First-principles data

When In4GaAsBi4 in R3m is calculated with r²SCAN (remark: doubtful; metallic, and in good metals electrons carry most of the heat; the lattice part leaves out scattering by electrons, so may be too high), the orientation-averaged phonon thermal conductivity at room temperature is 3.506 W m-1 K-1, the lattice thermal conductivity κ_L along c at room temperature is 2.626 W m-1 K-1 and the directionally averaged lattice thermal conductivity at room temperature without isotope scattering is 3.510 W m-1 K-1.

We ran GGA-PBEsol on CdIn2GeSbAs3 in Cm and found that its isotropic aggregate V_S is 2.106 km/s and its elastic Debye temperature θ_D is 230.6 K.

We ran r²SCAN on YScSb2 in R-3m and found that its compression modulus is 67 GPa.

We ran HSE on YZrZn2 in P4/mmm and found that its C13 is 64.41 GPa, its C33 is 118.9 GPa, its C44 is 66.46 GPa, its polycrystalline Poisson's ratio ν (Hill average) is 0.267, its longitudinal sound velocity v_l (polycrystalline) is 4.779 km/s and its isotropic aggregate V_S is 2.695 km/s.

We ran r²SCAN on CsLiAu2F8 in Imm2 and found that its theoretical minimum direct energy gap is 2.480 eV.

We ran HSE on Ni3Cu2Ge in Cmmm (remark: without LO-TO splitting) and found that its highest optical phonon frequency at Γ is 268 cm^-1.

When Mg3Zn5Ge4 in P-43m is calculated with GGA-PBEsol (remark: doubtful: the cell and its end members may not have kept one structure), the excess enthalpy over a mechanical mixture of Fm-3m Mg2Ge and Fm-3m Zn2Ge is -8.646 meV/atom.

We ran r²SCAN on FeV in Pm-3m ((001)-plane biaxial strain: -2%) (remark: doubtful) and found that its ρ is 7.205 g cm⁻³, its ⟨d_NN⟩ is 2.520 Å, its shortest bond length from V to its first coordination sphere is 2.520 Å, its longest V bond length in the first coordination shell is 2.520 Å and its strain perpendicular to the (001) plane is 0.918 %.

We ran GAM on Li2TlBiO4 in I-42m (remark: doubtful: it relaxed to a cell whose proportions differ from the given one's by over 8%) and found that its C13 is 46.32 GPa, its C33 is 34.64 GPa, its C44 is 24.49 GPa, its polycrystalline Poisson's ratio ν (Hill average) is 0.357, its longitudinal sound velocity v_l (polycrystalline) is 3.072 km/s and its isotropic aggregate V_S is 1.447 km/s.

In experiments on TaGe2 (CrSi2 type, P6222), the resistivity is 35 μΩ cm (298 K). In experiments on TaGe2 (P6222), the resistivity is 70.5 μΩ cm (298 K). We ran r²SCAN on TaGe2 in P4/nmm and found that its phonon-limited in-plane resistivity ρ_ab at room temperature is 20.81 μΩ cm, its phonon-limited resistivity along the c axis at room temperature is 73.72 μΩ cm, its EPC constant λ is 0.425 and its mean free path of electrons at room temperature is 6.438 nm.

We ran HSE06+D3 on YVS4 in P-1 and found that its length of lattice vector a is 6.511 Å, its lattice parameter b is 6.720 Å, its cell parameter along the c axis is 6.965 Å, its ρ is 2.963 g cm⁻³, its ⟨d_NN⟩ is 2.218 Å and its shortest bond length from V to its first coordination sphere is 2.085 Å.

When ZrVRu2 in Fm-3m is calculated with optB88-vdW, the formation enthalpy is -0.35 eV atom⁻¹.

We ran DD-PBE0+SOC on CsNbCl6 in R-3 (at 6 GPa) and found that its theoretical E_gap is 3.76 eV.

When Sb4S3SeTe2 in R3m (+5.4% shear deformation between [11-20] and [1-100]) is calculated with r²SCAN+D3(BJ) (remark: doubtful: the gap is so narrow that the bands may be crossed or inverted), the theoretical minimum direct energy gap is 0.238 eV.

When NbCuNi6 in Cmmm is calculated with WC, the density of states within about 0.2 eV of the Fermi energy is 1.083 states/eV per atom.

When VSi2C3 in P3m1 is calculated with GGA-PBEsol, the lowest ω_opt(Γ) (< 0 if imaginary) is 127.9 cm^-1.

When CaMg2Hg2 in I4/mmm is calculated with r²SCAN+rVV10, the density of states within about 0.2 eV of the Fermi energy is 0.483 states/eV per atom.

We ran MACE-MPA-0 (machine-learned potential) on Hg5S3Te2 in I-4m2 and found that its compression modulus is 40 GPa.

When Ir2CuZn in C2/m is calculated with HSE, the density of states within about 0.2 eV of the Fermi energy is 0.560 states/eV per atom and the average Fermi velocity is 4.350 10⁵ m/s.

We ran GGA-PBEsol on Cs2AgCl in R3m and found that its formation enthalpy is -0.85 eV atom⁻¹.

When VMoSiGe3 in Cm is calculated with HSE12, the density of states within about 0.4 eV of the Fermi energy is 0.273 states/eV per atom and the excess enthalpy over a mechanical mixture of C2/m VMoSi4 and C2/m VMoGe4 is 16.83 meV/atom.

When Zr5NbAu2 in P-4m2 is calculated with PET-OMat-S (machine-learned potential), the V/N is 20.6 Å^3/atom.

We ran HISS on Ba2Cd2Au4ZnAg in C222 and found that its theoretical E_gap is 0.00 eV.

When YAuSi in P-6m2 is calculated with AM05, the formation enthalpy is -0.89 eV atom⁻¹.